DFT results

Crystal; Case; Method; Remark; Segregation energy from the film's middle (negative if favorable) [eV per Ge]
free-standing (110)-cut membrane of rutile-structured TiO2 (P42/mnm) comprising 6 cationic layers; 2×1, bare, 1 Ge for Ti per cell (38 Å²), dopants in the topmost cation layer; one-shot HSE06 on r2SCAN+rVV10 orbitals and geometries; the same calculation in r2SCAN+rVV10 missed its lab check; -0.105